compound & symmetry & functional & result \\
\hline
ZrHfFeS5 & C2/m & r2SCAN+rVV10 & ρ_calc 4.93 g/cc; decomposition energy ΔEd (compound minus competing phases) 28 meV/atom; cohesive energy per atom 5.58 eV per atom \\
NiMnTe3 & P-3 & r2SCAN+rVV10 & ρ_calc 6.24 g/cc; decomposition energy ΔEd (compound minus competing phases) 28 meV/atom; cohesive energy per atom 3.52 eV per atom; density of states at the Fermi level 0.37 per eV per atom \\
Cr3KCs2H12 & R-3m & r2SCAN & ρ_calc 3.25 g/cc; decomposition energy ΔEd (compound minus competing phases) 15 meV/atom; cohesive energy per atom 2.43 eV per atom \\
Ni2Mn2SiAs & R3m & r2SCAN & ρ_calc 6.49 g/cc; decomposition energy ΔEd (compound minus competing phases) 116 meV/atom; cohesive energy per atom 4.26 eV per atom; density of states at the Fermi level 0.37 per eV per atom \\